Task: estimate the r2SCAN meta-GGA result for a thin film exposing the (110) face of CdO (about 9 Å thick, with Cu for the outermost Cd).
Answer: maximum site-projected spin moment 0.582 μB

Q: What does HSE06 hybrid DFT give for Pb_Al in AlSb (P3m1) (1 in 18)?
A: The maximum site-projected spin moment is 0.098 μB.

Q: What does GGA-PBEsol give for Fe2Se3O9 (P63/m) (remark: not the ground state)?
A: The maximum site-projected spin moment is 3.696 μB.

Q: What does HSE06 hybrid DFT give for a 2D form of CdMnCl₄ (C2/m) (1 layer)?
A: The maximum site-projected spin moment is 4.579 μB.

Task: estimate the GGA-PBE result for Mo_Li⁰ (site 5 of 6) in Li₆GeMoO₈ (P2) (32-atom cell) (remark: doubtful).
Answer: maximum site-projected spin moment 0.794 μB

Task: estimate the DFT-LDA result for MnCr₂O₄ (I4₁md).
Answer: maximum site-projected spin moment 4.024 μB

Q: What does rev-vdW-DF2 give for Bi_Ge (site 1 of 2) in Ge₃SiO₈ (C2/m) (1 in 9)?
A: The maximum site-projected spin moment is 0.196 μB.

Task: estimate the GGA-PBEsol result for Pb_In in InTiF₄ (P-43m) (1 in 4) (remark: doubtful).
Answer: maximum site-projected spin moment 0.730 μB

Q: What does PBE+D3(BJ) give for Sb substituting for W in MoWS4 (P-3m1) (1 in 8)?
A: The maximum site-projected spin moment is 0.154 μB.

Task: estimate the PBE+D3(BJ) result for a 2D form of 2H-VS₂ (P6₃/mmc) (1 layer).
Answer: maximum site-projected spin moment 0.857 μB

Task: estimate the r2SCAN meta-GGA result for Bi substituting for Ge (site 2 of 2) in SnGeSiN4 (Pm) (1 in 4).
Answer: maximum site-projected spin moment 0.227 μB

Task: estimate the PBE+U result for rutile-type VF₂.
Answer: maximum site-projected spin moment 2.786 μB

Q: What does DFT-LDA give for Ti_Ta in Li₂TaNbO₆ (R3) (1 in 4)?
A: The maximum site-projected spin moment is 0.126 μB.

Experimentally, YCrO3 (Pnma) has an ordered moment of 2.96 μB (for Cr, 4.2 K).
Q: What does RPBE give for orthorhombic YCrO₃ (remark: not the ground state)?
A: The maximum site-projected spin moment is 2.738 μB.

Task: estimate the GGA-PBEsol result for TiHf₂NbO₈ (Pmmm).
Answer: maximum site-projected spin moment 0.246 μB

Q: What does BLYP give for V₂CoNiSiGe (I2₁2₁2₁)?
A: The maximum site-projected spin moment is 0.501 μB.